DFT results

PET-OMat-S (machine-learned potential) gives the (1 0 0) surface plane of Ni$_2$Sb$_2$Sr (space group P4/nmm) (6.7 Å film) a surface energy of 0.67 J/m2.
HSE06 hybrid DFT gives the (101) surface of Cu2SiSe4 (space group I-42m) (18.9 Å film) (remark: doubtful: it includes the strain energy of another functional's geometry) a surface energy of 0.19 J/m2.
optB86b-vdW predicts that the (100) surface of NbFeNi2 (space group I4/mmm) (9.0 Å film) (remark: doubtful: it includes the strain energy of another functional's geometry) has a surface energy of 2.74 J/m2.
DFT (PBEsol) predicts that the (11-20) surface plane of CoNi$_2$Si$_3$V$_3$ (space group P3m1) (7.4 Å film) has a surface energy of 1.86 J/m2.
PET-MAD-S 1.6 (machine-learned potential) predicts that the (1 1 0) surface plane of Ge$_3$HfPd$_3$Sc$_2$ (space group Amm2) (5.5 Å film) has a surface energy of 1.97 J/m2.
r²SCAN+rVV10 predicts that the (1 1 1) surface plane of BCa$_2$Rh$_6$ (space group Fm-3m) (14.0 Å film) has a surface energy of 1.89 J/m2.
SevenNet-l3i5 (machine-learned potential) gives the (1 0 0) surface plane of B$_2$Co$_2$Mg (space group I4/mmm) (6.9 Å film) a surface energy of 2.21 J/m2.
optB88-vdW predicts that the (0 1 0) surface plane of AlGa$_3$Pt$_2$Sc$_2$ (space group Cm) (6.3 Å film) (remark: doubtful: it includes the strain energy of another functional's geometry) has a surface energy of 1.64 J/m2.
DFT (PBEsol) predicts that the (100) surface of Ca2Pd6Sb (space group C2/m) (4.7 Å film) has a surface energy of 1.26 J/m2.
EAM (force field) gives the (010) surface of NiCu4Al2 (space group Cm) (5.4 Å film) a surface energy of 1.47 J/m2.
EAM (force field) predicts that the (10-10) surface plane of Au$_5$Ta (space group P-62m) (12.8 Å film) has a surface energy of 0.97 J/m2.
BLYP predicts that the (0 1 0) surface plane of Ba$_2$FN$_2$ (space group C2/c) (8.2 Å film) (remark: doubtful: it includes the strain energy of another functional's geometry) has a surface energy of 0.53 J/m2.
r2SCAN meta-GGA predicts that the (1 0 0) surface plane of Cd$_3$S$_4$Se$_2$Zn$_3$ (space group C2) (18.1 Å film) has a surface energy of 0.41 J/m2.
MS0 gives the (0 0 1) surface plane of Al$_6$Au$_2$Pd (space group Immm) (6.3 Å film) (remark: doubtful: it includes the strain energy of another functional's geometry) a surface energy of 1.34 J/m2.
HISS predicts that the (0 1 0) surface plane of Ba$_2$CaF$_6$ (space group Immm) (5.9 Å film) (remark: doubtful: it includes the strain energy of another functional's geometry) has a surface energy of 0.61 J/m2.
PET-OMat-S+D3(BJ) (machine-learned potential) predicts that the (1 1 0) surface plane of CaGeSr (space group F-43m) (7.8 Å film) has a surface energy of 0.73 J/m2.